Computed values

r²SCAN + SOC predicts that positive charge carriers (holes) in Ti2Mg3O7 in Cmc2_1, no. 36 has a S (900 K, doping 1e+18 cm⁻³) of 796 μV/K, a S (900 K, doping 1e+19 cm⁻³) of 597 μV/K, a S (900 K, doping 1e+20 cm⁻³) of 400 μV/K and a S (900 K, doping 1e+21 cm⁻³) of 210 μV/K.
HSE06 + SOC predicts that conduction-band electrons in SnPtSe4 in C2/m, no. 12 has a S (900 K, doping 1e+18 cm⁻³) of -623 μV/K, a S (900 K, doping 1e+19 cm⁻³) of -539 μV/K, a S (900 K, doping 1e+20 cm⁻³) of -346 μV/K and a S (900 K, doping 1e+21 cm⁻³) of -166 μV/K.